Calculated properties

With r2SCAN+rVV10, we obtain for an F atom (bonded to Mo; F-Mo 1.86 Å) of intact adsorbed MoF6 on bare (010)-oriented β-Ga$_{2}$O$_{3}$ surface (at a coverage of 0.73/nm²) (remark: the surface is metastable, as it has a lower form; partly dissociated, with a bond stretched by over 18%; at best metastable, as a reacted form is lower; a bond of the surface opens) a perpendicular height above the outermost heavy atom of the adsorbate-free substrate of 3.4 Å.
Calculations on a Cl atom (bonded to Nb; Cl-Nb 2.32 Å; one of 4 alike) of intact adsorbed NbCl5 on (101) face of alpha-cristobalite SiO$_{2}$ with 2.4 O-bound trimethylsilyl groups and 2.4 OH groups per square nanometre (at a coverage of 0.61/nm²) with r2SCAN+rVV10 (remark: one of several forms of this termination) yield a perpendicular height above the outermost heavy atom of the adsorbate-free substrate of -1.5 Å.
Calculations on a Cl atom (in Cl3Nb; bonded to Nb, and to Si of the surface; Cl-Nb 2.91 Å, Cl-surface Si 2.13 Å) of reacted NbCl5 (split into Cl3Nb (on Ni and Si), Cl (on Si) and Cl (on Ni and Si)) on bare NiSi(010), in the setting Pnma, whose b is the shortest axis (coverage 0.89 per nm²) with r2SCAN+rVV10 (remark: the thin slab distorts; the surface is metastable, as it has a lower form; other products may be lower) yield a perpendicular height above the outermost heavy atom of the adsorbate-free substrate of 2.0 Å.
Calculations on an O atom (bonded to C and Ru; O-C 1.25 Å, O-Ru 2.11 Å) of intact adsorbed Ru(acac)3 on bare (0001)-oriented ruthenium surface (at a coverage of 0.63/nm²) with r2SCAN+rVV10 (remark: partly dissociated, with a bond stretched by over 18%) yield a perpendicular height above the outermost heavy atom of the adsorbate-free substrate of 2.9 Å.
Calculations on an F atom (bonded to Si of the surface; F-surface Si 1.60 Å; one of 2 alike) of reacted ClF3 (split into Cl (on Ge) and 3 × F (on Si)) on (100)-oriented Si$_{0.5}$Ge$_{0.5}$ with a bare surface (tilted dimers, p(2×2) superstructure) (at a coverage of 0.82/nm²) with r2SCAN+rVV10 (remark: one random arrangement of the alloy; other products may be lower) yield a perpendicular height above the outermost heavy atom of the adsorbate-free substrate of 1.0 Å.
With r2SCAN+rVV10, we obtain for a C atom (in a molecule with no bond to the surface; bonded to O and 3 C; C-O 1.43 Å, C-C 1.52 to 1.53 Å; one of 3 alike) of intact adsorbed Hf(OtBu)4 on β-Si3N4(0001) with 6.0 NH2 and 6.0 NH per nm² (coverage 0.67 per nm²) a perpendicular height above the outermost heavy atom of the adsorbate-free substrate of 3.3 Å.
Calculations on an O atom (bonded to C and Ti, and to Al of the surface; O-C 1.45 Å, O-Ti 1.95 Å, O-surface Al 1.84 Å) of intact adsorbed Ti(OiPr)4 on Al$_{2}$O$_{3}$ (amorphous, 7.2 surface OH per nm²) (at a coverage of 0.45/nm²) with r2SCAN+rVV10 (remark: one small patch, and a learned potential made the glass; the surface is metastable, as it has a lower form; a bond of the surface opens) yield a perpendicular height above the outermost heavy atom of the adsorbate-free substrate of 0.1 Å.
Calculations on a C atom (in C5O5W; bonded to O and W; C-O 1.15 Å, C-W 1.97 Å) of the adsorbed product of the step W(CO)6 → W(CO)5* + CO on hydroxylated monoclinic HfO$_{2}$($\bar{1}$11) surface (2.3 terminal OH/nm², 2.3 bridging OH/nm²) (at a coverage of 0.76/nm²) with r2SCAN+rVV10 (remark: the product may have lower forms) yield a perpendicular height above the outermost heavy atom of the adsorbate-free substrate of 3.3 Å.
Calculations on a Cl atom (bonded to Hf; Cl-Hf 2.41 Å) of intact adsorbed HfCl4 on fluorinated wurtzite ZnO(10$\bar{1}$0) with 11.9 F per nm² (at a coverage of 0.75/nm²) with r2SCAN+rVV10 (remark: the surface is metastable, as it has a lower form; at best metastable, as a reacted form is lower; a bond of the surface opens) yield a perpendicular height above the outermost heavy atom of the adsorbate-free substrate of 0.6 Å.
With r2SCAN+rVV10, we obtain for an N atom (bonded to 2 C and Hf; N-C 1.45 Å, N-Hf 2.08 Å) of intact adsorbed Hf(NEtMe)4 on InGaZnO$_{4}$ (amorphous, 6.9 surface OH per nm²) (at a coverage of 0.43/nm²) (remark: one small patch, and a learned potential made the glass; the surface is metastable, as it has a lower form; at best metastable, as a reacted form is lower) a perpendicular height above the outermost heavy atom of the adsorbate-free substrate of 3.2 Å.